Computed values

With optB88-vdW//r2SCAN+rVV10, we obtain for the reaction Hf(NMe2)4 → HfC8H24N4(H)* (in which the surface's O-H bond parts, with what it took from the surface in brackets; Hf(NMe2)4 = tetrakis(dimethylamido)hafnium) at a full inhibitor layer of butyltrihydroxysilane (bound by Si(nBu)(OH)3 + OH* → SiC4H11O3* + H2O; 4.2 per nm²) on amorphous HfO2 surface with an OH density of 6.7 nm⁻² (1.19 nm² supercell) (remark: not checked against measurements; from a constrained structure, not a true saddle; one patch of a glass that a learned potential made; the reference layer relaxed to a lower form; the top may be a constrained point on the way into the layer) a TS energy relative to separated reactants of 0.08 eV.